Simulation summary

Calculations on a Hf atom (in C9H24HfN3O3; bonded to 3 N, and to 2 O of the surface) of the adsorbed product of the step O-Hf(NEtMe)3* + O3 → O-Hf(NEtMe)2(NMeCHMe-OOOH)* (earlier: Hf(NEtMe)4 binds at O-H and loses NEtMe as HNEtMe) on hydroxylated m-HfO2(-111) with terminal and bridging OH coverages of 2.3 and 2.3 nm⁻² (coverage 0.76 × 10¹⁴ cm⁻²) with r²SCAN ΔSCF on r²SCAN+rVV10 geometries (remark: its lab check passed, but had no case like this; the product may have lower forms; less sure for a transition metal in a compound) yield a Hf 4f7/2 chemical shift referenced to the substrate's own Hf 4f7/2 line of -0.50 eV, an initial-state contribution to the Hf 4f7/2 core-level shift relative to the substrate peak of -0.48 eV and a Hf 4f7/2 XPS shift due to final-state effects, measured from the substrate's own peak of -0.02 eV.
Calculations on c-Si (Fd-3m) at a substitutional Bi doping level of 7.7×10²⁰ cm⁻³ (atomic fraction 1.56%) (periodic dopants in the neutral charge state, lattice vectors of the r2SCAN-relaxed undoped host, spin-orbit effects omitted) with LAK on r²SCAN geometries (remark: not checked against measurements) yield a M_rms·V_cell for dopant scattering of electrons (q = 0.58 Å⁻¹, states 0.04 eV from Ec) of 47 eV Å³.
With ωB97X-D3(BJ), we obtain for gaseous Pd(acac)⁺ (singlet, cation of: (acetylacetonato)palladium) a distance from the palladium centre to a ligand oxygen atom of 1.896 Å and a θ(O–Pd–O) of 97 degrees.
With r²SCAN+rVV10, we obtain for an Al atom (bonded to O and 2 C, and to O of the surface) of intact adsorbed AlMe2(OiPr) on amorphous SiO2 surface at a coverage of 4.1 OH per nm² (coverage 0.69 × 10¹⁴ cm⁻²) (remark: one small patch, and a learned potential made the glass; the surface is metastable, as it has a lower form; at best metastable, as a reacted form is lower) a r(Al-O) of 1.89 Å, a r(Al-C) of 1.95 Å, an aluminum–oxygen bond distance to the surface of 1.82 Å and a perpendicular height above the outermost heavy atom of the adsorbate-free substrate of 0.7 Å.
Calculations on the V_O–H complex in IrO2 (iridium oxide) (space group P4_2/mnm) (H adjacent to 3 Ir and 1 O) with r2SCAN meta-GGA (remark: not checked against measurements) yield a vacancy trapping energy of interstitial hydrogen neglecting zero-point energy (positive when trapping is favorable) of 0.83 eV and a ZPE-corrected binding energy of interstitial hydrogen to the vacancy (positive for attraction) of 0.98 eV.
With r2SCAN meta-GGA, we obtain for an In atom (bonded to 5 O; 3.06 Å from the defect) at interstitial H (charge -1; as a hydroxyl; nearest metals Zn at 2.4 Å, In at 2.7 Å, In at 2.8 Å, Ga at 2.9 Å and In at 3.1 Å) in a-InGaZnO (In:Ga:Zn = 2:2:1) (remark: such values missed their lab check, which had only other elements; a learned potential made the glass; metals trap two of the electrons, and in HSE06 such forms are almost never as stable as charge +1; the sign means little, as η is near 1) a ¹¹⁵In NMR quadrupolar coupling parameter C_Q of 247 MHz and a quadrupolar asymmetry parameter ηQ of 0.94.
Calculations on the gas-phase reaction Ti(NMe2)3(OH) → Ti(NMe2)3 + OH with a collision-limit estimate on CCSD(T)//PBE0-D3(BJ) (remark: not checked against measurements) yield an upper-limit estimate of log10(k∞ / s⁻¹) at T = 200 °C of -37.5, an upper-limit estimate of log10(k∞ / s⁻¹) at T = 300 °C of -28.0 and an upper-limit estimate of log10(k∞ / s⁻¹) at T = 400 °C of -21.3.
Calculations on an isolated neutral B–Br atom pair (lowest electronic state found, relative to the separated-atom limit) with scalar-relativistic MP2 (remark: not checked against measurements) yield an interaction potential at an internuclear distance of 0.4 Å of 756.5 eV, an interaction potential at an internuclear distance of 0.45 Å of 545.7 eV, an interaction potential at an internuclear distance of 0.5 Å of 401.6 eV, an interaction potential at an internuclear distance of 0.6 Å of 231.6 eV, an interaction potential at an internuclear distance of 0.7 Å of 143.1 eV and an interaction potential at an internuclear distance of 0.8 Å of 91.10 eV.
Calculations on a Cl atom (bonded to Hf, and to Al of the surface; one of 2 alike) of intact adsorbed HfCl4 on (0001) surface of AlN with three fluorine atoms for every four outermost aluminum atoms (coverage 1.00 × 10¹⁴ cm⁻²) with r²SCAN ΔSCF on r²SCAN+rVV10 geometries (remark: not checked against measurements; the slab has an unscreened polarization field; a bond of the surface opens) yield a ΔEB(Cl 2p3/2) relative to Hf-bonded Cl in HfCl4 gas of -0.49 eV, a ΔBE_initial(Cl 2p3/2) vs. Cl bonded to Hf in HfCl4(g) of 0.66 eV and a final-state term of ΔBE(Cl 2p3/2) vs. gas-phase HfCl4 (reference Cl bonded to Hf) of -1.15 eV.
Calculations on the reaction Si-C + H2O → Si-OH + H-C of one molecule with one Si-C bond in a-SiCN:H with 21 at.% H (modeled as Si46N32C26H28) (for one representative 1.9 Å Si–C bond, attacked Si coordinated by 2 N and 2 C, leaving C by 2 H and 2 Si, at 107°, 110° and 112° to the breaking bond) with PBE0-D3(BJ) on r²SCAN+rVV10 geometries (remark: barely checked against measurements; the glass is a bond-switching model; other bonds change too; this glass's gap and easiest reactions may be those of defects; probably about 0.2 eV too low, to judge by coupled cluster on molecules; includes the molecule's move from another atom, where it may react more easily) yield a barrier height from the molecule's lowest-energy configuration adjacent to the bond of 1.44 eV.
Calculations on the band of the antisymmetric Si-H stretch of SiH3 bonded to Si (one mode per cell) at the reacting site after the step Si2H6(g) → Si2H5* + H* (at two bonded surface atoms (bare Ge and bare Ge)) on otherwise H-covered Ge(110) (1.4 nm² cell) with r²SCAN+rVV10 (remark: the product may have lower forms) yield a band position (harmonic approximation) of 2227 cm⁻¹, a Morse-corrected vibrational frequency of 2150 cm⁻¹ and a vibrational wavenumber in the harmonic approximation with hydrogen exchanged for deuterium of 1610 cm⁻¹.
With B3LYP-D4/C-PCM, we obtain for the second intermediate in the aqueous cleavage of the Si-N bond of Si(NHSiH3)3-NH2 (a cluster model of silicon nitride) by water (helped by ethylenediamine) (3 further explicit waters, etchant at 1 mol/L, associative path; at this point: adduct) a distance between the central Si and the leaving N of 2.126 Å, a Si–O distance to the incoming group of 1.717 Å and a ∠(new ligand–central atom–leaving group) of 176 degrees.
With r²SCAN+rVV10, we obtain for the reaction Hf(OiPr)4 → C12H27HfO4* + H* (by C-H scission; Hf(OiPr)4 = tetraisopropoxohafnium) on bare Mo(110) (1.54 nm² cell) a partial charge of the reacting Mo atom at the transition state from Bader analysis of 0.22 e, a partial charge of the reacting C atom at the transition state from Bader analysis of -0.23 e and a partial charge of the reacting H atom at the transition state from Bader analysis of -0.18 e.
With B2GP-PLYP-D3(BJ)//ωB97X-D3(BJ), we obtain for gaseous NiBr(NH2) (name: amidobromonickel) (remark: the singlet is spin-contaminated, so the true gap is probably about twice this) a S–T gap E_singlet − E_triplet (without ZPVE) of 0.62 eV.
Calculations on gaseous P(SH) (name: (sulfanyl)phosphorus) with binary-encounter-Bethe (BEB) theory on Hartree-Fock orbitals with an ωB97M-V threshold (remark: not checked against measurements; a ground state's spin is unsure) yield a peak electron-impact TICS of 7.74 Å² and a position of the maximum in the electron ionisation cross-section of 58 eV.
With rev-vdW-DF2, we obtain for the conversion of cyclo[C(CH3)(SiI3)CHCHCHCH]* to cyclo[C(CH3)(SiI2)CHCHCHCH]* + I* over PtSi(011) (Si-terminated, axes chosen so that b < a < c) (remark: this method missed its lab check) an energy barrier for the surface reaction from the adsorbed initial state of 0.54 eV and a transition-state energy referenced to the vapour-phase reactant of -1.35 eV.
With r²SCAN + T-matrix and Boltzmann transport, we obtain for the Si(Be) defect in wurtzite BeO (space group P6_3mc) (direction-averaged, at a neutral defect density of 1e20 cm^-3) (remark: this method missed its lab check) a LTC at room temperature with the defect modelled solely by its mass difference ΔM of 229 W/(m·K) and a lattice thermal conductivity κL at room temperature including only the force-constant perturbation of the defect of 129 W/(m·K).
With LAK on r²SCAN geometries, we obtain for InP (F-43m) with Si replacing 3.7% of the In atoms (7.3×10²⁰ cm⁻³) (ordered neutral dopants, r2SCAN+rVV10 lattice parameters of the pristine host, spin-orbit coupling neglected) (remark: the same calculation in HSE06 missed its lab check) a computed Δ(EC − EV) on doping for the host-like band edges of -0.191 eV.
With r²SCAN + SOC, we obtain for antiperovskite Y3SnC (r2SCAN-relaxed structure) a vF (Fermi-surface average) of 4.53 ×10⁵ m/s.
With LC-ωPBE-D3(BJ)/SMD//B3LYP-D4, we obtain for water-induced Sc–N bond scission in aqueous Sc(OH)2(H2O)-NHSc(OH)2(H2O) (a molecular model of ScN) (hydrolysis in pure water, 3 additional explicit water molecules) (remark: this method missed its lab check; includes the metal's uptake of water; the metal may hold too few waters; forms with a further bridge, which can be much lower, were left out) a ΔGRC relative to isolated reactants (T = 25 °C) of -59.0 kJ mol⁻¹, a Gibbs energy of the transition state relative to the separated reactants (Sc-N breaks and H transfer, 25 °C) of -6.4 kJ/mol and a relative Gibbs energy of the post-reaction complex (25 °C, separated reactants as zero) of -104.1 kJ mol⁻¹.
With RPBE on rescaled r²SCAN geometries, we obtain for a free-standing 1.71 nm thick (0001) film of Ru (space group P63/mmc) (8 atomic layers, 300 K, current along [11-20]) (remark: not checked against measurements) a ballistic conductance per unit width at E − EF = -0.2 eV of 33.9 G₀/nm, a ballistic conductance per unit width at E − EF = -0.1 eV of 33.4 G₀/nm, a ballistic conductance per unit width at E − EF = +0.1 eV of 33.7 G₀/nm and a ballistic conductance per unit width at E − EF = +0.2 eV of 35.3 G₀/nm.
Calculations on Nd-substituted polar orthorhombic Hf0.5Zr0.5O2 with Nd on 12.5% of cation sites and 3.12% of the O sites vacant to compensate it (unstressed, disorder represented by a single Hf14Zr14Nd4O62 quasirandom cell) with r²SCAN+rVV10 yield a mass per unit volume of 7.986 g/cc and an effective polar-mode frequency of 283 cm⁻¹.
With PBE0-D3(BJ)//ωB97X-D3(BJ), we obtain for gaseous W(CO)(PH3)⁺ (sextet, cation of: carbonyl(phosphine)tungsten) an electronic energy gap (quartet minus sextet) of 0.11 eV.
Calculations on gaseous InMe2(NiPr2) (name: (diisopropylamido)dimethylindium) with r²SCAN-D4//ωB97X-D3(BJ) (remark: not checked against measurements) yield a vertical ionization energy of 7.01 eV, an adiabatic ionization potential of 6.37 eV, an AEA of 0.44 eV and an anion VDE of 1.05 eV.
Calculations on wurtzite-structure Al0.67Sc0.33N with 12.5% of its cation sites occupied by La (zero stress, one Al26Sc16La6N48 SQS supercell, best unconstrained minimum-energy path found for switching 48 f.u.) with HSE06 on r²SCAN+rVV10 geometries (remark: not checked against measurements) yield a barrier height for polarization switching of 33.2 meV per formula unit.
With ωB97M-V//ωB97X-D3(BJ), we obtain for the breakup of the free negative ion TaH2F2⁻ into TaHF2 and H⁻ fragments (remark: not checked against measurements; a ground state's spin is unsure) an E_diss at 0 K of 3.02 eV.
Calculations on AlH3 adsorbed on Al-terminated RuAl(100) with rev-vdW-DF2 (remark: this method missed its lab check) yield an adsorption energy (negative values indicate binding) of -2.41 eV and a reaction energy for formation from Al(s) and H2(g) of -1.03 eV.
Calculations on cleavage of chlorine from surface-bound CH3Cl, with CH3 and Cl both staying adsorbed, on CoSi2(111) terminated by silicon with harmonic transition-state theory on optB88-vdW//rev-vdW-DF2 (remark: the same calculation in rev-vdW-DF2 missed its lab check on barriers) yield a log10(k1/s⁻¹), forward step, T = 200 °C of 1.5, a log10(k1/s⁻¹), forward step, T = 300 °C of 3.3, a log10(k1/s⁻¹), forward step, T = 400 °C of 4.5, a log10(k_rev/s⁻¹) at 300 °C, per site at unit coverages of -7.0 and a log10 of the fraction of gas-phase collisions with the surface that lead to reaction at 300 °C of -8.3.
Calculations on gaseous AlF3 (name: aluminium trifluoride) with ωB97X-D3(BJ) yield a distance from the aluminum centre to a ligand fluorine atom of 1.636 Å and a θ(F–Al–F) of 120 degrees.
Calculations on a Ga atom (neighbours O at 1.83, 1.87 and 1.90 Å; H at 1.55 Å; nearest metal Ga at 3.16 Å; 1.55 Å from the defect) at an O vacancy holding two H (charge 0; as two H on metals; the missing O was bonded to 1 In, 2 Ga and 1 Zn; nearest metals Ga at 1.8 Å, Ga at 2.1 Å, In at 2.1 Å, Zn at 2.6 Å and Zn at 3.6 Å) in a-InGaZnO (In:Ga:Zn = 1:2:1) with HSE06 ΔSCF on r²SCAN geometries (remark: not checked against measurements; a learned potential made the glass) yield a ΔEB(Ga 2p) with respect to the pristine-film Ga average of -0.44 eV.
Calculations on gaseous furan with r²SCAN-D4//ωB97X-D3(BJ) yield an adiabatic ionization potential of 8.59 eV.
Calculations on the reaction Si2* → 2 Si* on Si-terminated tetragonal WSi2(112) with RPBE//rev-vdW-DF2 (remark: not checked against measurements; the surface itself rearranges) yield a ΔE of reaction with adsorbates at infinite separation of 0.16 eV.